Calculated properties

With DSH+SOC, we obtain for CsAgI₂ (space group P4/nmm) (using the CsAgBr₂ cell parameters) a computed lowest direct bandgap of 3.590 eV.

Calculations on GeSi₃ (space group P-4m2) with WC yield a computed lowest direct bandgap of 0.762 eV.

Calculations on LiTaPtHg (space group F-43m) with HSE12s yield a computed lowest direct bandgap of 1.641 eV, a shear modulus (VRH average) of 62.50 GPa, a VRH Young's modulus of 167.5 GPa, a stiffness matrix element C11 of 212.6 GPa, a stiffness matrix element C12 of 155.2 GPa and a stiffness matrix element C44 of 104.5 GPa.

With PBEsol, we obtain for RbAg₃Te₂ (space group P-3m1) a computed lowest direct bandgap of 1.826 eV.

With HSE06+D3, we obtain for LuScTe₂BrCl (space group Pmm2) a computed lowest direct bandgap of 1.702 eV.

With HSE06, we obtain for Li₂CaMgBr₄Cl₂ (space group P1) (uniaxial strain ε = +1% along [010]) a computed lowest direct bandgap of 5.821 eV.

Calculations on RaPbSO₆ (space group P312) with HISS+SOC yield a computed lowest direct bandgap of 4.049 eV.

Calculations on Ag₂HgSiSe₃Te (space group Cm) with HSE06 yield a computed lowest direct bandgap of 0.879 eV.

With r²SCAN50, we obtain for Cs₂CdS₂ (space group Ibam) ((010) biaxial strain, ε = -1.6%) a computed lowest direct bandgap of 5.888 eV.

With HSE06, we obtain for Cd3Zn2Se2Te3 (space group R3m) a computed lowest direct bandgap of 1.211 eV.

With MGGAC, we obtain for niobium iron antimonide half-Heusler ((001) biaxial strain, ε = -1%) a computed lowest direct bandgap of 1.475 eV.

Calculations on ZrSe₂S₆ (space group C2/m) with r²SCAN+D3(BJ) yield a computed lowest direct bandgap of 0.968 eV.

Calculations on Al₅AsSb₄ (space group I-4) (at 1.5 GPa) with M06-HF yield a computed lowest direct bandgap of 5.994 eV.

Calculations on KIF (space group I4/mmm) with DD-RSH-CAM yield a computed lowest direct bandgap of 4.193 eV.

Calculations on BSCl (space group P2₁/m) with HSE06+D3 yield a computed lowest direct bandgap of 3.406 eV.

Calculations on SbScSe₂Te (space group Cm) with HSE06+D3(BJ) yield a computed lowest direct bandgap of 1.137 eV and a hole effective mass mh* harmonically averaged over directions of 0.289 m₀.

Calculations on InAl3N4 (space group Amm2) (-2.4% uniaxial strain along [100]) with r2SCAN yield a computed lowest direct bandgap of 2.342 eV.

Calculations on Na₂LiTlCl₆ (space group Fm-3m) with LDA (VWN) yield a computed lowest direct bandgap of 1.522 eV.

Calculations on SrBi₂HfO₆ (space group R3) with HISS yield a computed lowest direct bandgap of 4.954 eV.

With HISS, we obtain for AlSBr (space group Pmn2₁) (using the GaSBr cell parameters) a computed lowest direct bandgap of 4.287 eV.

With LDA, we obtain for Cs₂SrI₃Cl (space group Immm) a computed lowest direct bandgap of 3.592 eV.

Calculations on B₃As₂Sb (space group I-4m2) ((001) biaxial strain, ε = +2%) with GW (G0W0@PBEsol) yield a computed lowest direct bandgap of 1.164 eV.

Calculations on aluminum monoselenide (AlSe) (space group Pnnm) with PBEsol yield a computed lowest direct bandgap of 1.622 eV.

With HSEsol, we obtain for wurtzite CdSe (space group P63mc) (+2% biaxial strain in the (10-10) plane) a computed lowest direct bandgap of 1.318 eV, an E_strain of 5.212 meV atom⁻¹ and a mean in-plane normal stress in the tension-positive convention of 1.511 GPa. When unstrained CdSe (wurtzite, P63mc) is measured, the band gap is 1.73 eV (at Γ).

Calculations on Ca2LaBiO6 (space group R-3) with HSE06 yield a computed lowest direct bandgap of 4.366 eV.

Calculations on LaVO4 (space group I41/a) (on the lattice of LaTaO4) with r2SCAN yield a computed lowest direct bandgap of 3.516 eV.

Calculations on Mg₄SnGeO₈ (space group P3m1) with LDA yield a computed lowest direct bandgap of 2.675 eV.

With LDA, we obtain for CuGaCl4 (space group I-4) (+2% biaxial strain in the (001) plane, other dimensions held) a computed lowest direct bandgap of 1.984 eV.

With r²SCAN0, we obtain for CsMgZn₃As₃ (space group Pmm2) (using the CsCdZn₃As₃ cell parameters) a computed lowest direct bandgap of 1.906 eV.

With PBEsol, we obtain for BaWO4 (space group P21/m) a computed lowest direct bandgap of 2.407 eV.

With HSE06, we obtain for Pb₄Hg₂S₃Se₃ (space group C2/m) (remark: doubtful) a computed lowest direct bandgap of 0.543 eV.

With WC, we obtain for Li₂CdZnAs₂ (space group R3m) (remark: doubtful: the gap is so narrow that the bands may be crossed or inverted) a computed lowest direct bandgap of 0.091 eV.